Simulation summary

1. C₁₄H₂₄Ag₂F₄O₄S₄ (P-1): r²SCAN+rVV10 per-atom electron population of the occupied Ag(4d) states 9.9, VBM-referenced center of mass of the occupied Ag 4d partial DOS -2.54 eV, per-atom electron population of the occupied H(1s) states 0.7, VBM-referenced center of mass of the occupied H 1s partial DOS -5.76 eV, per-atom electron population of the occupied C(2p) states 2.8, VBM-referenced center of mass of the occupied C 2p partial DOS -5.70 eV
2. TaNa₅O₅ (C2/c): r2SCAN energy separation between the two highest valence bands 0.00 eV
3. CuIrRh₁₄ (Amm2), 193Ir Mössbauer spectrum: r2SCAN isomer shift (IS) at the Ir site relative to Ir metal 0.71 mm/s
4. Ga₄AuPd₃Ca₂ (P-4m2): r2SCAN energy width ΔE of the hyperbolic window 0.00 eV, mean ε2 over 800–2500 nm (interband only, no Drude term) 44